First-principles data

compound & case & method & remark & intrinsic-atomic-orbital (IAO) charge of Si (ground state) [e] \\
\hline
SiO2/Si(001) structure after nitridation & Si atom (bonded to 2 O at 1.61 to 1.66 Å, 1 N at 1.74 Å and 1 Si at 2.36 Å; 1.1 Å into the amorphous SiO2 from the interface) in a stack & HSE06 & one small model of the interface & 1.34 \\